A Ga atom (bonded to 5 O; 3.69 Å from the defect) at an O vacancy holding two H (charge 0; as two H on metals; the missing O was bonded to 4 In; nearest metals In at 2.1 Å, In at 2.2 Å, In at 2.4 Å, In at 2.6 Å and In at 3.8 Å) in a-In–Ga–Zn–O with cation ratio In:Ga:Zn = 3:1:1 was studied in LAK on r2SCAN geometries (remark: such values missed their lab check; a learned potential made the glass; the structure isn't a minimum in HSE06), where its ⁷¹Ga C_Q equals 11.1 MHz.
Within r2SCAN meta-GGA, a Ga atom (bonded to 5 O; 2.57 Å from the defect) at interstitial H (charge +1; as a hydroxyl; nearest metals Ga at 2.4 Å, Ga at 2.4 Å, Ga at 2.6 Å, Zn at 2.7 Å and Zn at 3.1 Å) in amorphous gallium-zinc oxide (5:1 Ga:Zn) (remark: such values missed their lab check; a learned potential made the glass) is found to have a ⁷¹Ga C_Q of 24.3 MHz and a quadrupolar asymmetry parameter ηQ of 0.55.
A Ga atom (bonded to 4 O; 3.21 Å from the defect) at interstitial H (charge -1; as a hydroxyl; nearest metals Ga at 2.7 Å, Ga at 2.7 Å, In at 2.8 Å, In at 2.8 Å and Ga at 3.2 Å) in amorphous In-Ga oxide (In:Ga = 3:1) was studied in HSE06 on r2SCAN geometries (remark: such values missed their lab check; a learned potential made the glass; metals trap two of the electrons, and in HSE06 such forms are almost never as stable as charge +1; includes a lasting rearrangement of the glass; the sign means little, as η is near 1), where its ⁷¹Ga C_Q equals 14.5 MHz.
A Ga atom (neighbours O at 1.93, 2.01, 2.05, 2.09 and 2.28 Å; H at 1.54 Å; nearest metal Ga at 3.02 Å; 1.54 Å from the defect) at interstitial H (charge -1; as H on metal; nearest metals Ga at 1.5 Å, Ga at 2.5 Å, Ga at 2.7 Å, In at 2.9 Å and In at 3.2 Å) in a-In–Ga–Zn–O with cation ratio In:Ga:Zn = 2:3:1 was studied in r2SCAN meta-GGA (remark: such values missed their lab check; a learned potential made the glass; usually not the lowest form at this charge), where its ⁷¹Ga C_Q equals -34.1 MHz and its quadrupolar asymmetry parameter ηQ equals 0.73.
A Ga atom (bonded to 5 O; to 4 O without the defect; 3.92 Å from the defect) at interstitial H (charge -1; as a hydroxyl; nearest metals Ga at 2.5 Å, Zn at 2.6 Å, Zn at 2.7 Å, Ga at 2.7 Å and Ga at 3.6 Å) in amorphous Ga-Zn oxide (Ga:Zn = 1:1) was studied in HSE06 on r2SCAN geometries (remark: such values missed their lab check; a learned potential made the glass; metals trap two of the electrons; includes a lasting rearrangement of the glass), where its ⁷¹Ga C_Q equals 13.3 MHz.
A Ga atom (bonded to 5 O; 2.94 Å from the defect) at interstitial H (charge -1; as a hydroxyl; nearest metals Ga at 2.4 Å, Ga at 2.6 Å, Ga at 2.8 Å, Ga at 2.8 Å and Ga at 2.9 Å) in amorphous form of Ga2O3 was studied in HSE06 on r2SCAN geometries (remark: such values missed their lab check; a learned potential made the glass; metals trap two of the electrons), where its ⁷¹Ga C_Q equals 20.2 MHz.
A Ga atom (bonded to 4 O; 3.59 Å from the defect) at an O vacancy (charge 0; the missing O was bonded to 2 In and 1 Ga; nearest metals In at 1.8 Å, Ga at 1.8 Å, In at 2.5 Å, Ga at 3.6 Å and Ga at 3.6 Å) in amorphous indium-gallium oxide (1:2 In:Ga) was studied in HSE06 on r2SCAN geometries (remark: such values missed their lab check; a learned potential made the glass), where its ⁷¹Ga C_Q equals 20.5 MHz.
A Ga atom (bonded to 4 O; 3.59 Å from the defect) at interstitial H (charge -1; as a hydroxyl; nearest metals In at 2.7 Å, Zn at 2.7 Å, Zn at 2.7 Å, Ga at 2.9 Å and Zn at 3.0 Å) in amorphous In-Ga-Zn oxide (In:Ga:Zn = 2:1:2) was studied in LAK on r2SCAN geometries (remark: such values missed their lab check; a learned potential made the glass; metals trap two of the electrons, and in HSE06 such forms are almost never as stable as charge +1; includes a lasting rearrangement of the glass), where its ⁷¹Ga C_Q equals 9.7 MHz.
Within HSE06 on r2SCAN geometries, a Ga atom (bonded to 4 O; 3.38 Å from the defect) at interstitial H (charge +1; as a hydroxyl; nearest metals Zn at 2.4 Å, Ga at 2.4 Å, In at 2.6 Å, In at 2.6 Å and In at 2.7 Å) in amorphous In-Ga-Zn oxide (In:Ga:Zn = 1:2:1) (remark: such values missed their lab check; a learned potential made the glass) is found to have a ⁷¹Ga C_Q of 17.5 MHz.
A Ga atom (bonded to 4 O; 3.85 Å from the defect) at interstitial H (charge -1; as a hydroxyl; nearest metals Ga at 2.2 Å, Ga at 2.3 Å, Ga at 2.3 Å, Ga at 2.6 Å and Ga at 2.7 Å) in amorphous In-Ga oxide (In:Ga = 1:5) was studied in HSE06 on r2SCAN geometries (remark: such values missed their lab check; a learned potential made the glass; metals trap two of the electrons, and in HSE06 such forms are almost never as stable as charge +1; includes a lasting rearrangement of the glass), where its ⁷¹Ga C_Q equals -17.0 MHz.
A Ga atom (bonded to 5 O; 3.80 Å from the defect) at interstitial H (charge -1; as H on metal; nearest metals In at 1.8 Å, Zn at 2.5 Å, Ga at 2.9 Å, In at 3.1 Å and Ga at 3.1 Å) in melt-quenched amorphous InGaZnO4 (quench rate 3 K/ps) was studied in LAK on r2SCAN geometries (remark: such values missed their lab check; a learned potential made the glass; usually not the lowest form at this charge; includes a lasting rearrangement of the glass), where its ⁷¹Ga C_Q equals 10.5 MHz.
Within LAK on r2SCAN geometries, a Ga atom (bonded to 5 O; to 6 O without the defect; 2.07 Å from the defect) at an O vacancy (charge +2; the missing O was bonded to 1 In and 3 Ga; nearest metals Ga at 2.1 Å, Ga at 2.2 Å, Ga at 2.3 Å, In at 2.5 Å and Ga at 3.1 Å) in a-In–Ga–Zn–O with cation ratio In:Ga:Zn = 1:4:1 (remark: such values missed their lab check; a learned potential made the glass; includes a lasting rearrangement of the glass) is found to have a ⁷¹Ga C_Q of -16.9 MHz.
A Ga atom (with a share of the trapped electrons; neighbours O at 1.94, 1.94 and 2.23 Å; H at 1.76 Å; nearest metal Ga at 2.50 Å; 1.74 Å from the defect) at an O vacancy with one H 3.0 Å away (charge -1; as H on metal; the missing O was bonded to 2 Ga and 2 Zn; the metals nearest to the vacant site are Ga at 1.1 Å, Ga at 1.7 Å, Zn at 2.5 Å, Ga at 3.2 Å and Zn at 3.4 Å) in amorphous Ga-Zn oxide (Ga:Zn = 2:1) was studied in LAK on r2SCAN geometries (remark: such values missed their lab check; a learned potential made the glass; metals trap two of the electrons; includes a lasting rearrangement of the glass; the sign means little, as η is near 1), where its ⁷¹Ga C_Q equals -19.1 MHz and its quadrupolar asymmetry parameter ηQ equals 0.83.
Within HSE06 on r2SCAN geometries, a Ga atom (neighbours O at 1.89, 1.95, 2.01 and 2.14 Å; H at 1.58 Å; nearest metal Ga at 2.81 Å; 1.58 Å from the defect) at an O vacancy with one H 3.6 Å away (charge -1; as H on metal; the missing O was bonded to 1 Ga and 3 Zn; the metals nearest to the vacant site are Zn at 1.2 Å, Ga at 1.6 Å, Zn at 2.4 Å, Ga at 3.0 Å and Ga at 3.5 Å) in a-In–Ga–Zn–O with cation ratio In:Ga:Zn = 1:3:2 (remark: such values missed their lab check; a learned potential made the glass; metals trap two of the electrons, and in HSE06 such forms are almost never as stable as charge +1) is found to have a ⁷¹Ga C_Q of -19.3 MHz and a quadrupolar asymmetry parameter ηQ of 0.38.
Within LAK on r2SCAN geometries, a Ga atom (bonded to 4 O; 3.67 Å from the defect) at an O vacancy (charge 0; the missing O was bonded to 4 In; nearest metals In at 1.8 Å, In at 2.1 Å, In at 2.3 Å, In at 2.7 Å and Ga at 3.7 Å) in amorphous indium-gallium oxide (2:1 In:Ga) (remark: such values missed their lab check; a learned potential made the glass) is found to have a ⁷¹Ga C_Q of 21.0 MHz.
Within r2SCAN meta-GGA, a Ga atom (with a share of the trapped electrons; neighbours O at 1.88, 1.90 and 1.93 Å; nearest metal Zn at 2.41 Å; 2.97 Å from the defect) at interstitial H (charge -1; as a hydroxyl; nearest metals Ga at 2.3 Å, In at 2.6 Å, In at 2.8 Å, In at 2.8 Å and Ga at 3.0 Å) in a-In–Ga–Zn–O with cation ratio In:Ga:Zn = 3:1:2 (remark: such values missed their lab check; a learned potential made the glass; it may ionize in a larger cell; metals trap two of the electrons, and in HSE06 such forms are almost never as stable as charge +1; the sign means little, as η is near 1) is found to have a ⁷¹Ga C_Q of 10.7 MHz and a quadrupolar asymmetry parameter ηQ of 0.93.